{"formula": "tetragonal Hf3Ta3NbC7", "sg": "I4mm, No. 107", "xc": "PET-MAD-S 1.6 (machine-learned potential)", "E_form [eV per atom]": -0.90}